barium gold gallium germanide (Ba2Au3Ga4Ge) (C222), Si atom occupying a Ga lattice site (site 2 of 3), 1 in 12
functional: SevenNet-0 (machine-learned potential)
substitutional energy: 0.29 eV

molybdenum gallium carbide (Mo2Ga2C) (P6_3/mmc), Ir atom occupying a Mo lattice site, 1 in 16
functional: r2SCAN+SOC
remark: doubtful: it includes the strain energy of another functional's geometry
substitutional energy: 1.06 eV

Pt-Ag compound PtAg5 (P-6m2), Au atom occupying an Ag lattice site (site 2 of 3), 1 in 20
functional: optB88-vdW
remark: doubtful: it includes the strain energy of another functional's geometry
substitutional energy: -0.18 eV

La3Bi2S (P-3m1), C substituting for S, 1 in 4
functional: DFT (PBEsol)
substitutional energy: 5.09 eV

scheelite-type hafnium germanate, Au atom occupying a Ge lattice site, 1 in 4
functional: r2SCAN meta-GGA
substitutional energy: 7.47 eV

Y4Cu2ZnGa (R-3m), Sn substituting for Ga, 1 in 4
functional: DFT (PBEsol)
substitutional energy: -0.25 eV

ordered Hf0.75Ti0.25As (P3m1), Nb atom occupying a Ti lattice site, 1 in 4
functional: optB88-vdW
remark: doubtful: it includes the strain energy of another functional's geometry
substitutional energy: 1.05 eV

hexagonal gallium(III) sulfide (P6_1), Se atom occupying a S lattice site (site 1 of 3), 1 in 18
functional: PET-OMat-S+D3(BJ) (machine-learned potential)
substitutional energy: 0.39 eV